{"compound": "single Y adatom on a WSe2 monolayer", "method": "r2SCAN+rVV10", "nearest-neighbor Se distance at the saddle point of the minimum-barrier hop [angstrom]": 2.89, "height h at the TS of the most favorable hop, above the top atom of the clean surface [angstrom]": 2.25, "Bader charge at the saddle point for the most favorable hop [e]": 0.84, "absolute Hirshfeld spin moment of the adatom at the saddle point of the easiest hop [Bohr magnetons]": 1.76}